Simulation summary

DFT (PBEsol) gives tetragonal PbO (lead(II) oxide) (P4_2/mmc) (remark: doubtful) an E_f of -0.76 eV per atom. Measurements on PbO (red, P4/nmm) find a formation enthalpy of -218.99 kJ/mol (298 K).
r2SCAN+rVV10 predicts that hexagonal MoNbSe4 (P-6m2) (biaxially strained by -1.2% in the (0001) plane) (remark: doubtful: the differences between the cells may be largely numerical noise or rounding) has an electronic DOS in a window of about ±0.2 eV centered on the Fermi energy of 0.448 states/eV per atom.
r2SCANh predicts that AlTaO4 (Cmc21) (on the lattice of ScTaO4) has a calculated electronic band gap of 4.85 eV.
MACE-MPA-0 (machine-learned potential) gives orthorhombic AlSc6BiN8 (Pmm2) an average volume per atom of 11.8 Å³/atom.